{"compound": "InAlB2Sb2P2", "space_group": "Pmm2, no. 25", "method": "BLYP", "remark": "doubtful: it includes the strain energy of another functional's geometry", "energy of mixing ΔE_mix (reference states: InAlB2P4 and InAlB2Sb4, both in space group Pmm2) [meV per atom]": 67.44}